formula; symmetry; system; functional; remark; result
H_i in a-In-Ge-O (In:Ge = 5:1); -; N = 155 atoms, sample 1; DD-PBE0 + transition-state theory with r2SCAN prefactors; "a learned potential made the glass; the activation energy is too high, to judge by measurements on In-Ga-Zn oxides"; "Ea from an Arrhenius fit of the defect diffusivity over 100–400 °C, charge state +1 0.78 eV; log D0 (base 10, D0 in cm²/s) from the Arrhenius relation D = D0 exp(-Ea/kT), q = +1, 100 to 400 °C -2.2"
am-SiO2 with a surface OH concentration of 4.1 per nm²; -; Ru atom (bonded to 2 O of the surface) of the adsorbed product of the step O-H* + O-Ru(C5H5)* → (O)2Ru* + CpH (earlier: RuCp2 binds at O-H and loses Cp as CpH), adsorption density 0.69 nm⁻²; r2SCAN ΔSCF on r2SCAN+rVV10 geometries; "not checked against measurements; one small patch, and a learned potential made the glass; the surface is metastable, as it has a lower form; the product may have lower forms; less sure, as electrons probably drifted into a level that the hole pulls down; about the mean of a spin-split line; functionals disagree widely; less sure for a transition metal in a compound"; "core-level Ru 3d5/2 binding-energy shift (relative to Ru bonded to 10 C in gaseous RuCp2) 3.46 eV; final-state (screening) part of the Ru 3d5/2 shift (relative to Ru bonded to 10 C in gaseous RuCp2) 0.45 eV"
amorphous InGaZnO4 surface model (OH coverage = 6.9 nm⁻²); -; band of the O-H stretch of weakly hydrogen-bonded OH bonded to two Zn (one mode per cell) at the reacting site after the step O-H* + HfCl4 → O-HfCl3* + HCl, simulation cell of 1.2 nm²; PBEsol; "such values missed their lab check in r2SCAN+rVV10; one small patch, and a learned potential made the glass; the product may have lower forms"; wave number (harmonic) 3537 cm⁻¹
o-HfO2; Pca2_1; H at an interstitial site next to a La atom occupying a Hf lattice site, charge -2, C1 symmetry, atom: the defect's H, with 2 Hf, 5 O and 1 La as neighbours; r2SCAN; -; "Einstein wavenumber ν̃_E in the stiffest direction with the remaining atoms held fixed 1470 cm⁻¹; second-highest vibrational wavenumber from the single-atom partial Hessian (all other atoms frozen) 1159 cm⁻¹; ν̃_E (softest axis, all other atoms fixed) 1123 cm⁻¹"
(3 NH2 + NH3)/AlN(0001) with one adsorbate atop every surface Al; -; "band of the wag of NH2 bonded to Al (mixed with the rock of NH2 bonded to Al; Al-N stretch of NH2 bonded to Al; the highest in wavenumber of 4 such; one mode per cell), simulation cell of 1.0 nm²"; r2SCAN+rVV10; the slab has an unscreened polarization field; relative weight of the specified vibration in the band 35 %
α-GaN; -; Li atom occupying a Ga lattice site next to a Ge atom occupying a Ga lattice site, charge +1, spin 1, about C1 symmetry, nucleus: Ga with 4 N at 1.93 to 1.95 Å, 3.88 Å from the atom with the most spin; PBEsol on HSE06 geometries; the isotropic part lacks core polarization; "A_iso(⁶⁹Ga) -36.3 MHz; ⁶⁹Ga anisotropic hyperfine parameter b (A∥ = a + 2b) 1.26 MHz"
gas-phase ligand exchange TiH2CpCl + SiH4 → TiH3Cp + SiH3Cl; -; -; PBE0-D3(BJ)//ωB97X-D3(BJ); not checked against measurements; enthalpy of reaction at 298 K 132.6 kJ/mol
bare germanium (001) wafer surface, 2×1 reconstructed; -; "reaction SiH3CH3(g) → SiH2CH3* + H* (dissociative adsorption; SiH2CH3 goes to the P atom and H to the Ge atom) at the two atoms of one dimer (bare Ge and bare P), surface supercell of 2.56 nm²"; r2SCAN+rVV10; not checked against measurements; "adsorption energy before reaction (negative if bound) -0.44 eV; product energy referenced to the separated reactants -1.46 eV"